polar orthorhombic (Pca21) Hf0.5Zr0.5O2 ((101) film, -1% biaxial strain, Hf16Zr16O64 SQS cell, homogeneous polarization switching via the tetragonal phase) was studied in HSE06 on r2SCAN+rVV10 geometries (remark: not checked against measurements), where its switching barrier equals 62.0 meV per formula unit.